1. wurtzite GaN with Sc on 16.7% of the cation sites, with the dopants confined to every second basal plane, stress-free, Ga40Sc8N48 cell: r2SCAN+rVV10 (remark: the same calculation in HSE06 missed its lab check) calculated band gap (counting any defect levels) 2.66 eV
2. bare platinum(111), reaction MoO2Cl2 → MoO2Cl* + Cl* at a full inhibitor layer of aniline (bound by aniline → aniline*; 1.8 per nm²), 1.67 nm² cell, gas at 10 Pa: transition-state theory on rev-vdW-DF2//r2SCAN+rVV10 (remark: not checked against measurements; an unconfirmed saddle; the product can fall back, so it assumes a further step that takes 1 s; with estimated vibrations) log10 of the net rate per site in s⁻¹, ignoring competing reactions (250 °C) 0.6, log10 of the net rate per site in s⁻¹, ignoring competing reactions (400 °C) -2.4, log10 of the net rate per site in s⁻¹, ignoring competing reactions (550 °C) -4.3
3. elementary step CNH* + * → CN* + H* on Co(0001): harmonic transition-state theory on RPBE//rev-vdW-DF2 log10 of the forward rate constant in s⁻¹ (200 °C) 4.5, log10 of the forward rate constant in s⁻¹ (300 °C) 5.9, log10 of the forward rate constant in s⁻¹ (400 °C) 6.9, log10 of the backward rate constant in s⁻¹ (300 °C, per site at unit coverages) 4.7
4. 4H-SiC (space group P63mc), Cu on Si's site, on the hexagonal site of Si, net spin 1 μB at charge -2 and 0 μB at charge -3: HISS (remark: this method missed its lab check) transition level above valence band (-2/-3) 3.08 eV, transition level below conduction band (-2/-3) 0.60 eV
5. NH2NH(ads) → NH2N(ads) + H(ads) on TiN(100) with mixed N/Ti termination: RPBE//rev-vdW-DF2 activation barrier from the adsorbed reactant 1.57 eV
6. low-density amorphous InGaZnO4 (5.24 g/cm³), Zn atom (bonded to 4 O; 3.32 Å from the defect) at an O vacancy (charge +2; the missing O was bonded to 1 Ga and 2 Zn; nearest metals Zn at 2.1 Å, Zn at 3.1 Å, Zn at 3.3 Å, Zn at 3.4 Å and In at 3.4 Å): DFT (r2SCAN) (remark: not checked against measurements; a learned potential made the glass; includes a lasting rearrangement of the glass; without the cell's charged background, about 0.2 eV higher per unit of positive charge; with the core hole its sign may differ) initial-state Zn 1s binding-energy shift (relative to its element's mean in the defect-free film) 0.61 eV, initial-state Zn 1s binding-energy shift (relative to the same atom without the defect) 0.56 eV
7. gas-phase dissociation SiH2(SMe) → SiH2 + SMe: PBE0-D3(BJ)//ωB97X-D3(BJ) (remark: not checked against measurements) bond dissociation energy at 0 K 2.91 eV
8. gas-phase dissociative ionization e⁻ + In(allyl)Me2 → InMe2 + allyl⁺ + 2 e⁻: B2GP-PLYP-D3(BJ)//ωB97X-D3(BJ) (remark: not checked against measurements) thermochemical threshold energy at 0 K 10.06 eV